CuNa3Se2 (space group R-3c, No. 167)
functional: HSE
theoretical min. direct gap: 3.58 eV
theoretical fundamental gap including spin–orbit effects: 2.87 eV

C10H14Cl2F5N3Ti (space group C2/c, No. 15)
functional: r2SCAN+rVV10 shifted to the HSE06 gap
lowest photon energy with direct absorption coefficient α_dir ≥ 1 μm⁻¹: 4.10 eV
theoretical absorption edge offset above E_g: 0.84 eV
lowest photon energy with direct absorption coefficient α_dir ≥ 10 μm⁻¹: 4.12 eV
α at 589 nm (direct transitions only): 0.00 per μm
theoretical maximum power conversion efficiency of a 0.5 μm thick solar cell from direct absorption: 0.1 %

AlCaAsO (space group P63mc, No. 186)
functional: r2SCAN shifted to the HSE06 gap
lowest photon energy with direct absorption coefficient α_dir ≥ 1 μm⁻¹: 3.76 eV
theoretical absorption edge offset above E_g: 0.91 eV
lowest photon energy with direct absorption coefficient α_dir ≥ 10 μm⁻¹: 4.06 eV
α at 589 nm (direct transitions only): 0.00 per μm
theoretical maximum power conversion efficiency of a 0.5 μm thick solar cell from direct absorption: 0.8 %

VNp3K4S8 (space group R-3m, No. 166)
functional: r2SCAN+rVV10
electron occupation of the 3p subshell per potassium atom: 6.0
DOS-weighted average of E − E_F over occupied K 3p states: -14.45 eV
electron occupation of the 6d subshell per neptunium atom: 2.1
electron occupation of the 5f subshell per neptunium atom: 4.1
DOS-weighted average of E − E_F over occupied Np 5f states: -0.92 eV
electron occupation of the 3d subshell per vanadium atom: 3.6